Computed values

compound  space group  case  functional  result
Ni8Ge3Si5  Cm  -1.6% [010] uniaxial strain  DFT (PBEsol)  volume 12.3 Å³ per atom
Pb2ZrNbO6  Fm-3m  -  MACE-MPA-0 (machine-learned potential)  formation energy -2.31 eV per atom